compound	space group	measured	functional	formation energy [eV atom⁻¹]
Li11RhGa4	P-43m	-	DFT (r2SCAN)	-0.29
ScGaSb2	Pnma	-	r2SCAN+rVV10	-0.45
Nb5N4	I4/mmm	-	DFT (r2SCAN)	-1.10
La2PdSiO6	P-1	-	DFT (r2SCAN)	-2.92
Na2OsF7	C2/m	-	DFT (r2SCAN)	-2.37
Be5P3	I-4m2	-	r2SCAN+rVV10	-0.12
PtIn2Te5	R-3m	-	HSE06+D3	-0.40
Mn5Al2Si3	P21	-	DFT (r2SCAN)	-0.27
BaCdSb2	P42/mmc	-	DFT (r2SCAN)	-0.63
Lu6HgSnO12	R3	-	hybrid DFT (HSE06)	-2.98
Li2Y2Ge2Mo9O24	R3m	-	DFT (r2SCAN)	-2.29
NbVO5	C2/m	-	DFT (r2SCAN)	-2.63
FePO4	P-1	FePO4 (heterosite, Pnma): formation enthalpy = -299.6 kcal/mol	r2SCAN+U	-1.91
CsCe(BN2)(CN2)	P-1	-	DFT (r2SCAN)	-0.90
In5BiSe	P21/m	-	r2SCAN+rVV10	-0.15
FeCrO3	Pnma	-	r2SCAN+U	-2.00